Simulation summary

amorphous InGaZnO4 (cooled at 3 K/ps), O atom (bonded to 2 Ga and 1 Zn; to 3 Ga and 1 Zn without the defect; 3.18 Å from the defect) at an O vacancy (charge +2; the missing O was bonded to 1 In and 2 Ga; nearest metals Ga at 2.2 Å, In at 2.5 Å, Ga at 2.7 Å, Ga at 3.2 Å and In at 3.7 Å)
functional: LAK on r2SCAN geometries
remark: such values missed their lab check; a learned potential made the glass; includes a lasting rearrangement of the glass
oxygen-17 quadrupolar coupling C_Q: -4.58 MHz